crystal & theory & remark & ΔE$_{f}$ [eV per atom] \\
\hline
amorphous As-Te-Ge-Se (32.8 at.% Te, 18 at.% Ge and 7.2 at.% Se, balance As) & r2SCAN+D3 & a learned potential made the glass & 0.0715 \\
amorphous Te-As-Si-Se (27 at.% As, 18 at.% Si and 9.9 at.% Se, balance Te) & r2SCAN+D3 & a learned potential made the glass & 0.0119 \\